With transition-state theory on ωB97M-V//r2SCAN+rVV10, we obtain for trimethoxy(propyl)silane adsorbed on amorphous Si3N4 with 4.3 NH2 and 4.3 NH per nm² (1.16 nm² cell) (remark: not checked against measurements; one patch of a glass that a learned potential made; the slab has a lower form) a kB T² d ln k_des/dT for molecular desorption at 250 °C of 0.90 eV, a log10 of the molecular desorption rate constant in s⁻¹ at 150 °C of 8.8, a log10 of the molecular desorption rate constant in s⁻¹ at 250 °C of 10.9 and a log10 of the molecular desorption rate constant in s⁻¹ at 350 °C of 12.3.
Calculations on aniline adsorbed on bare amorphous Al2O3 (1.11 nm² cell) with transition-state theory on optB88-vdW//r2SCAN+rVV10 (remark: not checked against measurements; one patch of a glass that a learned potential made) yield a kB T² d ln k_des/dT for molecular desorption at 250 °C of 1.68 eV, a log10 of the molecular desorption rate constant in s⁻¹ at 150 °C of -2.1, a log10 of the molecular desorption rate constant in s⁻¹ at 250 °C of 1.8, a log10 of the molecular desorption rate constant in s⁻¹ at 350 °C of 4.4 and a log10 of the molecular desorption rate constant in s⁻¹ at 450 °C of 6.2.
With transition-state theory on r2SCAN+rVV10, we obtain for acetone adsorbed on clean (0001) surface of ruthenium (surface cell area 1.01 nm²) a kB T² d ln k_des/dT for molecular desorption at 250 °C of 1.25 eV, a log₁₀ of the Arrhenius prefactor for desorption of the intact molecule, in s⁻¹, at 250 °C of 18.6, a log10 of the molecular desorption rate constant in s⁻¹ at 150 °C of 3.7, a log10 of the molecular desorption rate constant in s⁻¹ at 250 °C of 6.6, a log10 of the molecular desorption rate constant in s⁻¹ at 350 °C of 8.5 and a log10 of the molecular desorption rate constant in s⁻¹ at 450 °C of 9.9.
With transition-state theory on optB88-vdW//r2SCAN+rVV10, we obtain for Hf(NO3)4 adsorbed on O-terminated TiN(111) with 1 ML O on the sites of the next N layer and H on 1/3 of the O atoms (surface cell area 0.93 nm²) (remark: not checked against measurements; includes a rearrangement of the surface) a kB T² d ln k_des/dT for molecular desorption at 250 °C of 1.96 eV, a log10 of the molecular desorption rate constant in s⁻¹ at 150 °C of -3.1, a log10 of the molecular desorption rate constant in s⁻¹ at 250 °C of 1.4, a log10 of the molecular desorption rate constant in s⁻¹ at 350 °C of 4.4 and a log10 of the molecular desorption rate constant in s⁻¹ at 450 °C of 6.6.